Li₂BiNbO₆ (No. 148); DFT-LDA; a-axis length: 5.148 angstrom; lattice parameter c: 14.23 angstrom; volumetric mass density: 6.281 g cm⁻³; mean nearest-neighbour (NN) spacing: 1.940 angstrom; shortest interatomic distance: 1.917 angstrom
epsilon-HfH₂ (No. 139), (100) surface, 3.5 Å film; r2SCAN meta-GGA; D(E) averaged from about 0.2 eV below to about 0.2 eV above E_F: 0.461 states/eV per atom
CuO (No. 131); DFT (PBEsol); D(E) averaged from about 0.2 eV below to about 0.2 eV above E_F: 0.547 states/eV per atom; mean Fermi speed: 3.054 10⁵ m/s
Cd₂Hg₃Se₂Te₃ (No. 8), neutral interstitial F atom, 30-atom cell, from the pure elements; RPBE (remark: doubtful: it includes the strain energy of another functional's geometry); E_form: -1.82 eV
BaAl₄ (No. 139), neutral Al vacancy (5-fold site), under +1.5% of biaxial strain in the (001) plane, 25-atom cell, Al-rich; DFT-LDA; E_form: 1.40 eV
A15 Nb3Ga (Pm-3n); optB88-vdW; D(E) averaged from about 0.4 eV below to about 0.4 eV above E_F: 1.272 states/eV per atom
MnCoNi (No. 156); MEAM (force field); cell volume per atom: 11.4 A^3/atom
CaMg4O5 (R-3m), P substituting for O (site 2 of 3), 6.67% P; DFT (PBEsol); a-axis length: 3.123 angstrom; lattice parameter c: 38.56 angstrom; average distance from the dopant site to its 6 nearest neighbors: 2.411 angstrom; volumetric strain based on volume per atom: 6.973 %
TiPt2PdSi4 (Pm); r2SCAN meta-GGA; a-axis length: 5.554 angstrom; lattice constant b: 3.522 angstrom; lattice parameter c: 6.222 angstrom; angle β between the conventional lattice vectors a and c: 90.35 degrees
Li₃Ag (No. 225), (110) surface, 6.8 Å film; PET-OMat-S (machine-learned potential); surface energy: 0.56 J/m2
CuAu-ordered Ga₂PAs; r2SCAN meta-GGA; calculated largest E_g near the Fermi energy: 1.543 eV; calculated gap between the highest occupied and lowest unoccupied levels: 1.543 eV [experiment: GaP0.5As0.5 (alloy, F-43m): band gap 2.05 eV]
HfSSe (P21/m), sheet, 2 layers; PBE+D3(BJ); energy of cleavage: 0.41 J/m2
Sn₂GeSeTe₂ (No. 156); TPSS (remark: doubtful: it includes the strain energy of another functional's geometry); ΔE_f: -0.29 eV per atom
BiSbSeTe₂ (No. 1), neutral Se interstitial, 30-atom cell, from the pure elements; r2SCAN meta-GGA (remark: doubtful: it includes the strain energy of another functional's geometry); E_form: 1.72 eV
Ti2Ni2SnSi (Pmn21); DFT (PBEsol); ΔE_f: -0.63 eV per atom
CeTe, film with its surfaces parallel to the (001) planes, about 12 Å thick; DFT (PBEsol); net magnetic moment μ: 0.52 μ_B/atom
GeSi₃ (No. 156); HSE06 hybrid DFT; calculated E_g: 0.96 eV
TiMoSi2 (Pmn21), (100) surface, 5.9 Å film; DFT (PBEsol); D(E) averaged from about 0.2 eV below to about 0.2 eV above E_F: 0.745 states/eV per atom
Bi₂Te₃ (No. 166), 2D sheet, 2 layers; DFT-LDA; IP: 5.17 eV [experiment: Bi2Te3 (R-3m): ionisation energy 5.3 eV (photoemission threshold)]
HfO2 (Pca21), (100) surface, 10.4 Å film; DFT (PBEsol); electron affinity: 3.08 eV [experiment: HfO2 (phase not stated): electron affinity 2.7 eV]
SnZrF₆ (No. 13), 2D sheet, 1 layer; DFT-LDA; calculated E_g: 4.93 eV
InGaSSe, 2D sheet; DFT (PBE) (remark: doubtful); IP: 5.86 eV
YInB2N4 (Cm), (010) surface, 4.3 Å film; HSE06@PBE; electron affinity: 3.23 eV
MgAg₂ (No. 71); DFT-LDA; softest optical mode frequency at q = 0 (negative if unstable): 113.0 1/cm